{"formula": "AlNbO4", "sg": "F-43m", "case": "at 4 GPa", "xc": "HSE06+BSE", "lowest optically allowed excitonic transition energy [eV]": 4.210, "BSE refractive index at 589 nm": 1.619}
{"formula": "fluorite-type strontium chloride", "sg": "Fm-3m, no. 225", "case": "biaxial ε∥ = +2.4%, (111) plane", "xc": "G0W0+BSE", "lowest optically allowed excitonic transition energy [eV]": 7.163, "BSE refractive index at 589 nm": 1.780, "measured": "unstrained SrCl2 (Fm-3m): refractive index 1.6"}
{"formula": "M'-yttrium tantalate", "sg": "P2/c, no. 13", "case": "biaxial ε∥ = -1%, (100) plane", "xc": "HSE06+BSE", "remark": "doubtful: the result may have an error that comes from the set-up or the analysis", "lowest optically allowed excitonic transition energy [eV]": 5.464}
{"formula": "CaIn2TiO6", "sg": "R3", "case": "at 3 GPa", "xc": "HSE06+BSE", "lowest optically allowed excitonic transition energy [eV]": 4.023, "BSE refractive index at 589 nm": 2.257}